Computed values

We ran r2SCAN meta-GGA on monoclinic RbTeO₃ in C2/c and found that its bulk modulus is 61 GPa. We ran r2SCAN meta-GGA on monoclinic K₂AgAlSbAs in C2/m and found that its bulk modulus is 27 GPa. We ran r2SCAN meta-GGA on cubic NiCu₇ in Fm3̄m and found that its bulk modulus is 172 GPa. We ran r2SCAN meta-GGA on orthorhombic Hf₂Nb₃Cu₂ in Cmmm and found that its bulk modulus is 148 GPa. We ran r2SCAN meta-GGA on NaCu3HfTiO6 in P6322 and found that its bulk modulus is 129 GPa. We ran r2SCAN meta-GGA on rhombohedral BeGa₂O₄ in R3̄ and found that its bulk modulus is 160 GPa. When triclinic Ca₄CrV₃O₁₂ in P1̄ is calculated with r²SCAN+U, the bulk modulus is 190 GPa. We ran r2SCAN meta-GGA on cubic ordered MnCoSb₀.₂₅As₀.₇₅ in P4̄3m and found that its bulk modulus is 115 GPa. We ran r2SCAN meta-GGA on rhombohedral Hf₂B₂N in R3̄m and found that its bulk modulus is 264 GPa. When Y5N3S2 in R-3m is calculated with r2SCAN meta-GGA, the bulk modulus is 132 GPa. We ran r2SCAN meta-GGA on PdF2-type zinc fluoride and found that its bulk modulus is 132 GPa. Experimentally, ZnF2 (rutile, P42/mnm) has a bulk modulus of 109.57 GPa (298 K, isothermal, Hill average of single-crystal constants, ultrasonic pulse). When trigonal Fe₈Co₃Ni in P3̄m1 is calculated with r2SCAN meta-GGA, the bulk modulus is 192 GPa.